a Ge dangling bond (backed by two Si and one Ge) near the interface of SiO2 on relaxed Si0.5Ge0.5(001), 0.5 Å into the Si0.5Ge0.5 from interface 2, total charge 0, reaction: Ge-H + HCl → Ge-Cl + H2 by RPBE (remark: one path at one site in one model; not checked against measurements) => activation energy of the reverse reaction 1.07 eV